Simulation summary

Crystal	Symmetry	Theory	Magnetic moment [μB per atom]
Nb3SbS6	Amm2	r²SCAN+rVV10	0.00